First-principles data

Within CCSD(T)//ωB97X-D3(BJ), the homogeneous gas reaction in which AlH(CH3)2 and SiH2Cl2 swap ligands to yield AlH(CH3)Cl and SiH2ClCH3 (remark: not checked against measurements) is found to have an activation enthalpy at 298 K (from separated reactants, singlet path) of 70.6 kJ/mol. Within ωB97M(2)//PBE0-D3(BJ), the gas-phase reaction Al(CH3CH(CH2)CH3)2Cp → Al(CH3CH(CH2)CH3)(CH3)Cp + CH3CHCH2 (remark: the same calculation in ωB97M-V missed its lab check on main-group barriers; a bond opens before this saddle, over an unknown barrier) is found to have an activation enthalpy at 298 K (one step) of 185.0 kJ/mol. Within r²SCAN-D4//PBE0-D3(BJ), the gas-phase reaction SnCl3(NHtBu) → SnCl3(NH2) + Me2C=CH2 (remark: not checked against measurements) is found to have an activation enthalpy at 298 K (one step) of 235.9 kJ/mol. Within PBE0-D3(BJ), the gas-phase reaction Zn(nPr)Cl → ZnHCl + propene (remark: not checked against measurements) is found to have an activation enthalpy at 298 K (one step) of 202.2 kJ/mol and an activation entropy at 298 K and 1 bar (one step) of -10 J/(mol K).